Simulation summary

Y2C3 in I-43d, -1.5% uniaxial strain along [111], other dimensions held / PET-OMat-S (machine-learned potential) / strain-induced change in total energy 1.157 meV atom⁻¹ / σ (uniaxial, tension positive) -2.887 GPa
Ge4Se3Te in Pm, (001) in-plane biaxial strain of -3.6%, no out-of-plane cell relaxation / rev-vdW-DF2 / strain-induced change in total energy 21.97 meV atom⁻¹ / average in-plane stress (tensile positive) -4.215 GPa
WMoTe4, 2D form, +2.4% in-plane biaxial strain / r2SCAN meta-GGA / strain-induced change in total energy 13.90 meV atom⁻¹ / average in-plane stress (tensile positive) 2.425 N/m
Sr2ScNbO6 in I4/m, -1.5% uniaxial strain along [100] / r2SCAN meta-GGA / strain-induced change in total energy 2.215 meV atom⁻¹ / σ (uniaxial, tension positive) -3.376 GPa